Simulation summary

crystal & functional & remark & zero-point energy correction at the permeation transition state relative to the free gas [eV] \\
\hline
one Ne atom on free-standing monolayer 1H-MoS2 with a vacancy of one Mo and all its six S neighbours & r2SCAN+rVV10 & the empty opening is metastable & 0.017 \\